Simulation summary

| formula | symmetry | system | method | remark | result |
|---|---|---|---|---|---|
| CaSrF4 | R-3m, #166 | - | HSE12 | - | calculated smallest valence-to-conduction band gap at the same k-point 9.815 eV |
| La2TeS | R3m, #160 | - | PET-MAD-S 1.6 (machine-learned potential) | - | C44 48.53 GPa; Poisson's ratio from the Hill-averaged bulk and shear moduli 0.258; longitudinal wave speed c_L in a polycrystal 4.364 km/s; v_t (polycrystal) 2.493 km/s; Debye temperature from elastic constants 266.2 K |
| Rb2AlF6 | P-3m1 | on the lattice of K2AlF6 | HSE | - | D(E) averaged from about 0.2 eV below to about 0.2 eV above E_F 0.986 states/eV per atom |
| Ca4As2ClI | R-3m | - | r²SCAN | - | m_e* 0.46 m0 |
| Sc2Y | P6/mmm | - | r²SCAN | - | D(E) averaged from about 0.2 eV below to about 0.2 eV above E_F 2.048 states/eV per atom; Fermi velocity averaged over the Fermi surface 2.052 10⁵ m/s; directionally averaged bare plasma frequency 3.141 eV; intraband plasma frequency ω_p (E ∥ ab) 2.870 eV; unscreened plasma frequency along c 3.622 eV; directionally averaged resistivity–mean free path product 11.59 10⁻¹⁶ Ω m² |
| Sc4GeSe2S | P2/m, #10 | - | r²SCAN | - | average volume per atom 19.9 Å³/atom |
| CdSiN2 | I-42d, #122 | -1.2% equibiaxial strain in (001) | SOGGA | - | minimum optical phonon frequency ω_min at the Γ point (imaginary modes negative) 125.7 cm⁻¹; relative permittivity ε_r (electronic contribution, averaged over directions) 5.806; long-wavelength refractive index n_∞ averaged over polarisation directions 2.410; linear birefringence (e-ray index minus o-ray index) -0.067 |
| Al2AsSb | Pmm2, #25 | - | r²SCAN | without LO-TO splitting | top zone-centre optical mode 367 cm⁻¹ |
| ZnCdBe2Te4 | P3m1, #156 | - | AM05 | doubtful: it includes the strain energy of another functional's geometry | heat of formation -0.30 eV atom⁻¹ |
| ZrAg2Cs2S3Se | P1, #1 | - | r²SCAN | doubtful | hole effective mass (harmonic mean over directions) 0.893 m0 |
| GaZnScHf | F-43m, #216 | - | MS-B86bl | - | average volume per atom 18.1 Å³/atom |
| Zn2Rb3KSe4 | Cm, #8 | - | MACE-MPA-0+D3(BJ) (machine-learned potential) | - | heat of formation -1.06 eV atom⁻¹ |
| Ca4H5F3 | P-43m | - | PET-OMAD-S (machine-learned potential) | - | v_t (polycrystal) 3.707 km/s; Debye temperature from elastic constants 523.0 K |
| Bi2GaInS2 | Cm, #8 | - | HSE06+D3(BJ) | - | calculated band-gap energy 0.76 eV |
| Pd4InCa3 | Im-3m, #229 | - | r²SCAN | - | average volume per atom 20.1 Å³/atom |
| ZnSiN2 | R-3m | - | PET-OMat-S+D3(BJ) (machine-learned potential) | - | heat of formation -0.53 eV atom⁻¹ |
| PbHf10Si | C2/m, #12 | - | r²SCAN | - | calculated band-gap energy 0.00 eV |
| Zn2Hg2CdTe5 | R3m, #160 | - | HSE | - | calculated smallest valence-to-conduction band gap at the same k-point 0.878 eV |
| Al2Ca2Se5 | Ima2, #46 | - | MS-B86bl | - | m_e* 0.40 m0 |
| Al3GaN3As | Pm, #6 | +1.6% uniaxial strain parallel to [100] | PET-OMat-S (machine-learned potential) | - | minimum optical phonon frequency ω_min at the Γ point (imaginary modes negative) 105.7 cm⁻¹ |
| Al5NiY3 | P-62m, #189 | - | SCAN | - | average volume per atom 19.9 Å³/atom |
| ZnRuNbHf | I4/mmm, #139 | - | HISS | - | D(E) averaged from about 0.2 eV below to about 0.2 eV above E_F 0.453 states/eV per atom |
| MgCd2Ti3Ru3Ir3 | Imm2 | - | GGA-PBEsol | - | D(E) averaged from about 0.4 eV below to about 0.4 eV above E_F 0.810 states/eV per atom; Voigt–Reuss–Hill shear modulus 77.74 GPa; E_Hill 207.8 GPa; largest normal-mode wavenumber at the simulation cell's Brillouin-zone center 352.7 cm⁻¹; ΔH_mix relative to MgTiRuIr (F-43m) and CdTiRuIr (F-43m) -4.400 meV per atom; Poisson's ratio from the Hill-averaged bulk and shear moduli 0.336 |
| NiLa2P2 | I4/mmm, #139 | +3% biaxial strain in (100), no Poisson relaxation | r²SCAN | - | minimum optical phonon frequency ω_min at the Γ point (imaginary modes negative) 63.14 cm⁻¹ |
| HfTiSe4 | P2/m | - | HSE06+D3(BJ) | - | calculated band-gap energy 0.20 eV |
| AgCuFr2SO3 | Cm, #8 | - | PET-MAD-S 1.6 (machine-learned potential) | - | average volume per atom 27.8 Å³/atom |
| MnCd2ICl5 | Cm, #8 | - | HSE | - | maximum atom-resolved spin moment 4.570 μB |
| MoPt2-type Pt2W | - | - | SevenNet-0 (machine-learned potential) | without LO-TO splitting | top zone-centre optical mode 138 cm⁻¹ |
| Hf2Zn2SO5 | P1, #1 | - | MACE-MPA-0 (machine-learned potential) | - | average volume per atom 13.1 Å³/atom |
| Al4CdP4Te | R3m, #160 | -1% uniaxial strain parallel to [11-20] | LDA | - | average volume per atom 22.0 Å³/atom |
| Rb3AlGa2O6 | C2/m | - | GGA-PBEsol | - | static relative permittivity 13.0 |
| α-AgGaO2 | R-3m | -3% uniaxial strain along [0001] | LDA | - | strain energy per atom 14.51 meV per atom; uniaxial tensile stress (negative in compression) -13.18 GPa |